Computed values

[DFT-LDA] K2NaSc3Se6 [No. 8] (remark: doubtful): directionally averaged hole effective mass (harmonic mean) = 0.419 m_0
[PBEsol+SOC] Pt2IrCu3 [No. 123]: computed electronic band gap = 0.00 eV